First-principles data

Task: estimate the TASK result for Mg2GdAg (I4/mmm).
Answer: calculated E<sub>g</sub> 0.00 eV

Task: estimate the BEEF-vdW result for tetragonal Co<sub>2</sub>RuTa (P4/mmm, tetragonal) (under uniaxial strain of +2.4% in the [100] direction, other dimensions fixed).
Answer: DOS near E<sub>F</sub> (about ±0.2 eV) 1.117 states/eV per atom, average v<sub>F</sub> 2.983 10⁵ m/s, strain energy 7.759 meV/atom and tension-positive uniaxial stress 7.955 GPa

Task: estimate the rVV10 result for monoclinic IrMnO<sub>4</sub> (P2<sub>1</sub>, monoclinic) (keeping the MnCoO<sub>4</sub> lattice).
Answer: DOS near E<sub>F</sub> (about ±0.4 eV) 0.395 states/eV per atom, near-E<sub>F</sub> spin polarization 37.81 %, arithmetic mean of the Voigt and Reuss shear moduli 32.29 GPa, Hill-averaged Young's modulus 88.21 GPa, maximum spin magnetic moment on a single atom 2.463 μ_B and Poisson's ratio (Hill) 0.366

Task: estimate the HSE06 result for orthorhombic Co<sub>3</sub>MoW<sub>2</sub> (Pmm2, orthorhombic) (+2.4% isotropic strain within the (010) plane).
Answer: cell volume per atom 13.0 Å^3/atom